Computed values

r2SCAN+rVV10 predicts that InGeSbO6 (P321) has a K0 of 206 GPa.